r2SCAN meta-GGA run on In2Sc3P3N2 (C2/m) finished: ΔEf = -0.90 eV per atom
optPBE-vdW run on Ti₆Zn₂C (P4/mmm, tetragonal) finished: ΔEf = -0.33 eV per atom
PET-OMAD-S (machine-learned potential) run on RhCuAl₆ (Cmmm, orthorhombic) finished: ΔEf = -0.31 eV per atom
optB86b-vdW run on Sn2TiTe6 (C2/m) (remark: doubtful: it includes the strain energy of another functional's geometry) finished: ΔEf = -0.28 eV per atom
DFT (PBEsol) run on V₂RuNiSn₂ (I4̄2d, tetragonal) finished: ΔEf = -0.11 eV per atom
SevenNet-0 (machine-learned potential) run on CdMgPt2Al (I-4m2) finished: ΔEf = -0.51 eV per atom
DFT-LDA run on Al₃NO₃ (R3̄m, rhombohedral) (remark: doubtful: it includes the strain energy of another functional's geometry) finished: ΔEf = -3.00 eV per atom
rev-vdW-DF2 run on Ba₂MgCdPt₄In₂ (C222, orthorhombic) finished: ΔEf = -0.66 eV per atom
DFT-LDA run on Mg4SnGeO8 (F-43m) (remark: doubtful: it includes the strain energy of another functional's geometry) finished: ΔEf = -2.67 eV per atom
HSE06 hybrid DFT run on GaGe₅ (P3̄m1, trigonal) (remark: doubtful: it includes the strain energy of another functional's geometry) finished: ΔEf = 0.41 eV per atom
r2SCAN+D3(BJ)-ATM+SOC run on SrScAlTeSe₃ (Aem2, orthorhombic) (remark: doubtful: it includes the strain energy of another functional's geometry) finished: ΔEf = -1.58 eV per atom
DFT (PBEsol) run on ScInSb₂Te₆ (Imm2, orthorhombic) finished: ΔEf = -0.30 eV per atom
MS-B86bl run on TiNiCuAl (F4̄3m, cubic) finished: ΔEf = -0.52 eV per atom
DFT-LDA run on iron disilicide (FeSi₂) (Fmmm, orthorhombic) (remark: doubtful: it includes the strain energy of another functional's geometry) finished: ΔEf = -0.33 eV per atom; vs expt.: FeSi2 (Cmce): formation enthalpy -18.6 kcal/mol, or -0.269 eV/atom (298 K)
DFT (PBEsol) run on CdRh₂In (Fm3̄m, cubic) finished: ΔEf = -0.31 eV per atom
HSE06 hybrid DFT run on ZnTiF6 (P-1) (remark: doubtful: it includes the strain energy of another functional's geometry) finished: ΔEf = -3.20 eV per atom
HSE06 hybrid DFT run on Ru₃ZnAl₄ (Pmmm, orthorhombic) (remark: doubtful: it includes the strain energy of another functional's geometry) finished: ΔEf = -0.74 eV per atom
PET-OMat-S (machine-learned potential) run on InGa3Sb4 (R3m) finished: ΔEf = -0.12 eV per atom
r2SCAN+D3(BJ) run on SbNSe (P21/c) (remark: doubtful: it relaxed to a cell whose proportions differ from the given one's by over 8%) finished: ΔEf = -0.08 eV per atom
AM05 run on PbFCl-type lanthanum fluoride sulfide finished: ΔEf = -3.16 eV per atom
r2SCAN meta-GGA run on TaWV₂P₄ (Fmm2, orthorhombic) finished: ΔEf = -0.81 eV per atom
HSE06 hybrid DFT run on BaAgInGa2 (Imm2) (remark: doubtful: it includes the strain energy of another functional's geometry) finished: ΔEf = -0.39 eV per atom
mBEEF run on Ag8B3C (Pm-3m) finished: ΔEf = 0.99 eV per atom
r2SCAN meta-GGA run on GaIn4As5 (Cm) finished: ΔEf = -0.40 eV per atom